formula	symmetry	case	experiment	theory	E_vac − E_CBM [eV]
Li₂VAlO₄	-	thin film exposing the (100) face, film thickness ~10 Å, plane indexed on the ordered lattice	-	PBEsol	2.42
zincblende gallium monoarsenide(110) surface	-	18.3 Å thick film	electron affinity = 4.05 eV (single crystal, (110) face, cleaved surface)	PBE	4.25
Cs₂TiPCl(11-20) surface	P-6m2, no. 187	4.3 Å thick film	-	r2SCAN	1.92
ordered BiSbSe₀.₅S₀.₅Te₂	-	atomically thin sheet	-	r2SCAN+rVV10	4.37